First-principles data

Calculations on a surface Sc vacancy on Sc-terminated Al2Sc(100) (C15 structure) (unreconstructed surface, lowest-energy termination) with RPBE (remark: not checked against measurements; may include the magnetism of the slab's underside; uses lower magnetic states in which it wasn't relaxed; this ideal face wouldn't be stable in equilibrium) yield an effective formation energy (against the bulk, stoichiometric crystal at 300 °C) of -0.23 eV.

Calculations on a Zn atom (bonded to 4 O; 3.19 Å from the defect) at an O vacancy holding one H (charge +1; as H on metal; the missing O was bonded to 1 In and 2 Zn; nearest metals Zn at 1.9 Å, In at 2.1 Å, Zn at 2.4 Å, Zn at 3.0 Å and Zn at 3.0 Å) in amorphous mixed oxide of indium, gallium and zinc in the atomic proportions 1:3:6 with DFT (r2SCAN) (remark: not checked against measurements; a learned potential made the glass; without the cell's charged background, about 0.2 eV higher per unit of positive charge; with the core hole its sign may differ) yield an initial-state Zn 1s binding-energy shift (relative to its element's mean in the defect-free film) of 0.37 eV and an initial-state Zn 1s binding-energy shift (relative to the same atom without the defect) of 0.19 eV.

With ωB97M-V//ωB97X-D3(BJ), we obtain for gaseous AlH2(NEtMe2)⁺ (cation of: (ethyldimethylamine)dihydridoaluminium) a ground-state spin multiplicity of 1.

Calculations on N on O's site in beta-Ga2O3 [C2/m] (threefold (two tetrahedral Ga neighbors) O site, charge +1, N relaxed off the site, no free-carrier scattering, 1e20 defects/cm³) with PBEsol (partly with r2SCAN force constants) + T-matrix and Boltzmann transport (remark: the same calculation in r2SCAN missed its lab check on dopants that give free carriers; the longest shear waves are probably too slow) yield a mean phonon-defect scattering rate from the mass change alone (1 THz) of 6.8e-05 ns⁻¹.